With PBE, we obtain for hcp Al in P63/mmc a bulk modulus B of 76 GPa. As measured, Al (Fm-3m) has a bulk modulus of 75 GPa (adiabatic).

Calculations on Cd₃SSeTe in Cc with PET-OMAD-S+D3(BJ) (machine-learned potential) yield a bulk modulus B of 55 GPa.

With PET-MAD-S 1.6 (machine-learned potential), we obtain for NaMgSb in P4/nmm a bulk modulus B of 29 GPa.

With PBE, we obtain for fcc Ni a bulk modulus B of 199 GPa. Measurements on Ni (Fm-3m) find a bulk modulus of 177.3 GPa (fcc).